First-principles data

r2SCAN predicts that Y4GaSbS9 (space group Aea2) has a quadrupole coupling size (Sb) of 337 MHz and a highest NQR line (Sb) of 94.4 MHz.

r2SCAN gives AlAu2EuSi (space group P4/nmm) a quadrupole coupling size (Al) of 1.45 MHz, a highest NQR line (Al) of 0.436 MHz, a field gradient Vzz (Si) of 0.58 ×10²¹ V/m² and a field gradient's asymmetry (Si) of 0.00.